First-principles data

crystal	space group	theory	remark	hole conductivity effective mass (directional harmonic mean) [m_0]
PbLa2TiO6	P21/c, No. 14	DFT-r2SCAN	-	0.853
InAlS3	R32	DFT (LDA)	-	0.652
KGaC2O6	R-3, No. 148	DFT (LDA)	doubtful	3.474
Au2MnZrSe4	Fmm2, No. 42	DFT-r2SCAN	doubtful	0.875
SrThF6	Fm-3m, No. 225	DFT-HSE06	doubtful	1.790
LiAuO2	Cmcm, No. 63	AK13	doubtful	2.239
MgSbS2I	C2/m, No. 12	DFT (LDA)	-	0.548
KN3	R-3m, No. 166	MS-PBEl	-	2.679
YSeF	P63mc, No. 186	DFT-r2SCAN	-	1.620
Rb5LiSOTe	P4mm, No. 99	DFT-r2SCAN	doubtful	2.160
CsCaP	P4/nmm, No. 129	r2SCAN+D4	-	1.226
ordered CsSr0.5Ca0.5Cl3	Fm-3m, No. 225	DFT-PBEsol	doubtful	1.846